DFT results

Formula & Case & Theory & Remark & Result \\
\hline
α-cristobalite SiO2(101) with 4.9 single silanols per nm² & surface O atom (bonded to H and Si, and to Ga of the adsorbate; donating an H bond to O; 0.1 Å below the adsorbate-free surface's top heavy atom) beside the adsorbed product of the step O-H* + GaEt3 → O-GaEt2* + C2H6, coverage 0.61 per nm² & r2SCAN ΔSCF on r2SCAN+rVV10 geometries & its lab check passed, but had no case like this; the product may have lower forms & O 1s binding energy (referenced to the vacuum level of the adsorbate-free surface, calibrated to one measured line) 539.07 eV; XPS chemical shift of O 1s from the substrate component 1.09 eV; O 1s initial-state shift vs. the substrate line 0.99 eV; O 1s final-state shift vs. the substrate line 0.10 eV \\
bare tetragonal SrTiO3(001), TiO2-ended & surface O atom (bonded to 2 Ti and 2 Sr; level with the surface's top heavy atom; one of 16 alike) & r2SCAN ΔSCF on r2SCAN+rVV10 geometries & its lab check passed, but had no case like this; the real surface's full reconstruction is left out & binding energy E$_{b}$ of the oxygen 1s level with respect to the vacuum level on a scale anchored to one measured peak 533.84 eV; XPS chemical shift of O 1s from the substrate component -0.31 eV; O 1s initial-state shift vs. the substrate line -0.41 eV; O 1s final-state shift vs. the substrate line 0.10 eV \\
amorphous Si$_{3}$N$_{4}$ slab terminated by NH$_{2}$ (4.3 nm⁻²) and NH (4.3 nm⁻²) & O atom (bonded to C and Hf, and to Si of the surface) of intact adsorbed Hf(OMe)4, coverage = 0.86/nm2 & r2SCAN ΔSCF on r2SCAN+rVV10 geometries & its lab check passed, but had no case like this; one small patch, and a learned potential made the glass; the surface is metastable, as it has a lower form & O 1s binding energy (referenced to the vacuum level of the adsorbate-free surface, calibrated to one measured line) 536.07 eV \\
monoclinic HfO2(010) between TiN(001) electrodes & O atom (bonded to 2 Hf at 1.99 to 2.01 Å and 1 Ti at 2.36 Å; 2.0 Å from the defect's centre; 2.3 Å into the monoclinic HfO2(010) from the electrode's outer plane) at an O vacancy (4.2 Å into the monoclinic HfO2(010) from the electrode's outer plane) in a stack & PBEsol ΔSCF on r2SCAN geometries & atoms' shifts narrowly missed their lab check; one small model of the interface; the stack has a lower, rebuilt form; atoms move off their sites; the oxide's binding energies are probably too high & O 1s CEBE (zero at E$_{F}$, scale calibrated to one measured line) 531.03 eV \\
a-Al$_{2}$O$_{3}$ (7.2 OH/nm²) & surface O atom (bonded to H and Al, and to Ti of the adsorbate; 0.7 Å below the adsorbate-free surface's top heavy atom) beside intact adsorbed TiBr4, coverage = 0.90/nm2 & HSE06 ΔSCF on r2SCAN+rVV10 geometries & its lab check passed, but had no case like this; one small patch, and a learned potential made the glass; the surface is metastable, as it has a lower form; partly dissociated, with a bond stretched by over 18%; a bond of the surface opens & O 1s binding energy (referenced to the vacuum level of the adsorbate-free surface, calibrated to one measured line) 536.85 eV; XPS chemical shift of O 1s from the substrate component 0.86 eV \\
a-InGaZnO$_{4}$ (6.9 OH/nm²) & surface O atom (bonded to Ga, and to Mo of the adsorbate; 0.5 Å below the adsorbate-free surface's top heavy atom; one of 2 alike) beside the adsorbed product of the step O-H* + O-MoO2Cl* → (O)2MoO2* + HCl (earlier: MoO2Cl2 binds at O-H and loses Cl as HCl), coverage = 0.86/nm2 & HSE06 ΔSCF on r2SCAN+rVV10 geometries & its lab check passed, but had no case like this; one small patch, and a learned potential made the glass; the surface is metastable, as it has a lower form; the product may have lower forms & O 1s binding energy (referenced to the vacuum level of the adsorbate-free surface, calibrated to one measured line) 535.85 eV; XPS chemical shift of O 1s from the substrate component 1.32 eV \\
Mo(110)-(2×1) with 0.5 ML of O in threefold hollow sites & surface O atom (bonded to 2 Mo, and to Si of the adsorbate; 0.5 Å above the adsorbate-free surface's top heavy atom) beside reacted Si(OEt)4 (split into C6H15O3Si (on Mo and O) and C2H5O (on Mo)), coverage = 0.89/nm2 & r2SCAN ΔSCF on r2SCAN+rVV10 geometries & its lab check passed, but had no case like this; other products may be lower & oxygen 1s electron binding energy below the Fermi level after calibration against a single experimental peak 531.22 eV \\
gaseous butylphosphonic acid (BuPO3H2) & O atom (bonded to P), gas phase, single molecule & r2SCAN ΔSCF on r2SCAN+rVV10 geometries & - & binding energy E$_{b}$ of the oxygen 1s level with respect to the vacuum level on a scale anchored to one measured peak 536.72 eV; oxygen 1s core-electron binding energy shift (ΔCEBE) from O bonded to 2 H in gaseous H$_{2}$O -3.18 eV; initial-state O 1s chemical shift referenced to O bonded to 2 H atoms in the free H$_{2}$O molecule -1.37 eV; final-state component ΔE$_{final}$ of the O 1s shift from O bonded to 2 H in H$_{2}$O gas -1.81 eV \\
bare anatase TiO2(101) & surface O atom (bonded to O and 3 Ti; 0.5 Å below the adsorbate-free surface's top heavy atom; one of 2 alike) beside reacted F2 (split into 2 × F (on Ti)), coverage 0.86 per nm² & PBEsol ΔSCF on r2SCAN+rVV10 geometries & its lab check passed, but had no case like this; other products may be lower; less sure, as electrons probably drifted into a level that the hole pulls down & O 1s binding energy (referenced to the vacuum level of the adsorbate-free surface, calibrated to one measured line) 538.10 eV; XPS chemical shift of O 1s from the substrate component 2.43 eV \\
hydroxylated monoclinic HfO2(-111), with 2.3 terminal OH and 2.3 bridging OH per nm² & surface O atom (bonded to 3 Hf, and to Si of the adsorbate; 1.3 Å below the adsorbate-free surface's top heavy atom) beside the adsorbed product of the step O-H* + SiPh(OMe)3 → O-SiPh(OMe)2* + MeOH, coverage 0.76 per nm² & r2SCAN ΔSCF on r2SCAN+rVV10 geometries & its lab check passed, but had no case like this; the product may have lower forms & O 1s binding energy (referenced to the vacuum level of the adsorbate-free surface, calibrated to one measured line) 535.56 eV; XPS chemical shift of O 1s from the substrate component 0.36 eV; O 1s initial-state shift vs. the substrate line -0.04 eV; O 1s final-state shift vs. the substrate line 0.40 eV \\
Si(001)/SiO$_{2}$/Al$_{2}$O$_{3}$ stack & mean line of the regular O atoms inside the amorphous Al2O3 in a stack & r2SCAN ΔSCF on HSE06 geometries & one small model of the interface; includes this model's interface dipole & Si-VBM-referenced O 1s binding energy E$_{b}$ with single-line calibration to experiment 531.94 eV \\
Ru(0001), with a quarter layer of O in hcp hollows (2×2) & O atom (bonded to H and C; donating an H bond to O) of intact adsorbed hexafluoroacetylacetone (enol), coverage 0.99 per nm² & RPBE ΔSCF on r2SCAN+rVV10 geometries & its lab check passed, but had no case like this & oxygen 1s electron binding energy below the Fermi level after calibration against a single experimental peak 532.93 eV \\